DFT results

According to PET-OMAD-S (machine-learned potential), trigonal Hg2Zn2SeTe3 in No. 156 has a ΔE_f of -0.27 eV/atom.
At the r2SCAN+rVV10 level, BaIrNiZn in R3m shows a ΔE_f of -0.20 eV/atom.
According to LDA, tetragonal Pt2Ni5 in No. 139 (remark: doubtful: it includes the strain energy of another functional's geometry) has a ΔE_f of 0.04 eV/atom.
At the r²SCAN level, rhombohedral Sn2Si4CGe5 in No. 146 shows a ΔE_f of 0.24 eV/atom.
According to MACE-MPA-0+D3(BJ) (machine-learned potential), orthorhombic K2SiAs2 in No. 72 has a ΔE_f of -0.47 eV/atom.
According to GGA-PBEsol, Y8FeSb3Te3Se in R-3m has a ΔE_f of -1.10 eV/atom.
At the PET-MAD-S 1.6 (machine-learned potential) level, Nb2WSe2S4 in Cm (remark: doubtful: it includes the strain energy of another functional's geometry) shows a ΔE_f of -0.96 eV/atom.
At the PET-OMat-S (machine-learned potential) level, tetragonal Sc4LiAg3Se8 in No. 82 shows a ΔE_f of -1.19 eV/atom.
According to LDA, monoclinic MgZr3Ir2NiAlGa in No. 6 (remark: doubtful: it includes the strain energy of another functional's geometry) has a ΔE_f of -0.72 eV/atom.
At the MACE-MPA-0 (machine-learned potential) level, cubic Ti4Nb4Mo4CoCu3 in No. 215 shows a ΔE_f of -0.06 eV/atom.
At the r2SCAN+D3(BJ) level, Pt2NiPdS8 in P-1 shows a ΔE_f of -0.44 eV/atom.
At the PET-OMat-S (machine-learned potential) level, orthorhombic FeCoPBr in No. 25 (remark: doubtful: it includes the strain energy of another functional's geometry) shows a ΔE_f of -0.08 eV/atom.
At the vdW-DF-C09 level, monoclinic MgAg8In2 in No. 12 (remark: doubtful: it includes the strain energy of another functional's geometry) shows a ΔE_f of -0.08 eV/atom.
According to GGA-PBEsol, IrPt8 in I4/mmm has a ΔE_f of 0.04 eV/atom.
According to optB86b-vdW, L21 TiPd2Al (remark: doubtful: it includes the strain energy of another functional's geometry) has a ΔE_f of -0.76 eV/atom.
According to r²SCAN, orthorhombic Nb4MnFe5Al2 in No. 38 has a ΔE_f of -0.19 eV/atom.